Simulation summary

ωB97M-V//ωB97X-D3(BJ) gives the gas-phase dissociation GeCl(NMe2)2⁻ → GeCl(NMe2)⁻ + NMe2 (remark: not checked against measurements) an energy change on dissociation at 0 K of 2.81 eV. ωB97M-V//ωB97X-D3(BJ) predicts that the unimolecular decomposition W(PF3)3⁻ → PF3 + W(PF3)2⁻ in vacuum (remark: not checked against measurements) has an energy change on dissociation at 0 K of 2.96 eV. ωB97M-V//ωB97X-D3(BJ) predicts that the Br⁻ + Mg(OH) dissociation channel of isolated MgBr(OH)⁻ (remark: not checked against measurements) has an energy change on dissociation at 0 K of 1.57 eV. ωB97M-V//ωB97X-D3(BJ) gives the W(NH2)⁻ + F dissociation channel of isolated WF(NH2)⁻ (remark: not checked against measurements) an energy change on dissociation at 0 K of 6.40 eV. ωB97M-V//ωB97X-D3(BJ) gives the gas-phase dissociation Rh(C4H6)⁺ → Rh⁺ + 1,3-C4H6 (ligand: butadiene) (remark: not checked against measurements; unsure, as CCSD(T) disagrees; an atom's spin-orbit lowering may be too small) an energy change on dissociation at 0 K of 2.98 eV. ωB97M-V//ωB97X-D3(BJ) gives the reaction HOCO⁺(g) → CO⁺(g) + OH(g) (parent molecule: hydroxyformyl radical) (remark: not checked against measurements) an energy change on dissociation at 0 K of 7.27 eV. ωB97M-V//ωB97X-D3(BJ) predicts that the Cl⁻ + TaCl2Br2 dissociation channel of isolated TaCl3Br2⁻ (remark: not checked against measurements) has an energy change on dissociation at 0 K of 2.73 eV. ωB97M-V//ωB97X-D3(BJ) gives the gas-phase dissociation RuCp(allyl)(CO)⁺ → RuCp(CO) + allyl⁺ (remark: not checked against measurements) an energy change on dissociation at 0 K of 4.42 eV. ωB97M-V//ωB97X-D3(BJ) gives the SF3⁻ + O dissociation channel of isolated SOF3⁻ (remark: not checked against measurements) an energy change on dissociation at 0 K of 5.36 eV. ωB97M-V//ωB97X-D3(BJ) predicts that the gas-phase dissociation TeH(SH)⁺ → Te(SH) + H⁺ (remark: not checked against measurements) has an energy change on dissociation at 0 K of 7.58 eV. ωB97M-V//ωB97X-D3(BJ) predicts that the gas-phase dissociation GeH2(OMe)⁺ → GeH2⁺ (as loosely held pieces) + OCH3 (remark: not checked against measurements) has an energy change on dissociation at 0 K of 4.00 eV. ωB97M-V//ωB97X-D3(BJ) predicts that the unimolecular decomposition FeBr(CO)3⁻ → CO + FeBr(CO)2⁻ in vacuum (remark: not checked against measurements; the double hybrid and the other functionals disagree; spin-contaminated) has an energy change on dissociation at 0 K of 1.21 eV. ωB97M-V//ωB97X-D3(BJ) gives the F⁻ + BHCl dissociation channel of isolated BHFCl⁻ (remark: not checked against measurements; the ion is at best metastable) an energy change on dissociation at 0 K of 3.61 eV. ωB97M-V//ωB97X-D3(BJ) predicts that the reaction SiH2BrI⁺(g) → SiH2Br(g) + I⁺(g) (remark: not checked against measurements) has an energy change on dissociation at 0 K of 3.77 eV. ωB97M-V//ωB97X-D3(BJ) predicts that the gas-phase dissociation TaMeCl⁺ → TaMe + Cl⁺ (remark: not checked against measurements) has an energy change on dissociation at 0 K of 10.70 eV. ωB97M-V//ωB97X-D3(BJ) predicts that the gas-phase fragmentation reaction [Ta(OH)2]⁺ → [OH]⁺ + Ta(OH) (remark: not checked against measurements; a ground state's spin is unsure) has an energy change on dissociation at 0 K of 11.75 eV.